Compound & Symmetry & Case & Method & Remark & m_e* [m_e] \\
\hline
Na3BaSr2AsSb2 & Amm2 & - & DFT-PBEsol & - & 0.16 \\
cubic CdCsBr3 & - & - & DFT-r2SCAN & - & 0.19 \\
ZrHf2S4Se2 & Cm, No. 8 & atomically thin sheet, 1 monolayer & rVV10 & doubtful & 0.42 \\
PbSr4S5 & I4/mmm, No. 139 & - & DFT-PBEsol & - & 0.21 \\
Ba3AsPS8 & P3m1, No. 156 & - & DFT (LDA) & - & 0.33 \\
PbFrCO3F & P-6m2, No. 187 & - & DFT-PBEsol & - & 0.50 \\
Al8Sb3P5 & C2 & - & DFT (LDA) & - & 0.35 \\
RbKPtTe2 & Imm2 & - & DFT (LDA) & doubtful & 0.39 \\
SnRb2I6 & P21/c, No. 14 & - & PBEsol+D3(BJ) & doubtful: it relaxed to a cell whose proportions differ from the given one's by over 8% & 0.22 \\
Al2Si2S5O & Cm, No. 8 & - & DFT (LDA) & doubtful & 0.45 \\
Ga3BP4 & Amm2 & - & DFT-r2SCAN & - & 0.32 \\
CuLiHPS4 & P1, No. 1 & - & SG4 & doubtful & 0.68 \\
La4PdPtN4 & Cmmm & - & LAK & doubtful: the gap is so narrow that the bands may be inverted & 0.21 \\
AlCuF6 & R-3, No. 148 & - & LDA+U & doubtful & 5.02 \\
Sc2KCsTe4 & C2/m, No. 12 & - & DFT-PBEsol & doubtful & 0.61 \\
ZrS2 & R-3m, No. 166 & atomically thin sheet, N = 3 layers & N12 & - & 0.52 \\
Ba2SbAs3P2 & P1 & - & DFT-r2SCAN & - & 0.43 \\
Ti2HfMg3N6 & C2/m, No. 12 & - & DFT-HSE06 & doubtful & 0.41 \\
Hf3Ba2O8 & C2/m, No. 12 & - & DFT-PBEsol & doubtful & 0.72 \\
MgZn5STe3Se2 & Pm & - & DFT-PBEsol & - & 0.11 \\
Ba2Sr2SO3 & I4/mmm & - & DFT-PBEsol & - & 0.47 \\
Pb4IrCo3Nb4 & P-43m, No. 215 & - & DFT-r2SCAN & - & 1.10 \\
TiZr2S4Se2 & Cm, No. 8 & atomically thin sheet, 1 monolayer & optB88-vdW & doubtful & 0.56 \\
Cs2HfBrCl4I & I4mm & - & DFT-r2SCAN & doubtful & 1.78 \\
HfTeHI & R3m & - & rVV10 & - & 0.50 \\
TiHf3S3Se5 & Pm, No. 6 & - & r2SCAN+D3(BJ) & doubtful & 0.58 \\
TiZrMgO5 & C2/m, No. 12 & - & rMS-RPBEl & doubtful & 3.48 \\
AuPO4 & C2/c, No. 15 & - & DFT-PBEsol & - & 5.88 \\
WO2Cl2 & Cc, No. 9 & atomically thin sheet, 1 monolayer & r2SCAN+rVV10 & - & 0.52 \\
WTe3O12 & R-3, No. 148 & - & DFT-r2SCAN & - & 0.53 \\
Na2RbCs3As2 & P3m1, No. 156 & - & HSEsol & - & 0.16 \\
PtPdF8 & Imm2, No. 44 & - & SCAN+rVV10 & - & 2.64 \\